Calculated properties

At the r²SCAN+SOC level, UTa₂O₈ in C2/m, monoclinic shows a spin splitting ΔEVB of 0.00 meV, a valence-band spin-splitting coefficient α of 0.00 eV Å, a conduction-band spin splitting of 0.00 meV and a conduction-band spin-splitting coefficient α of 0.00 eV Å.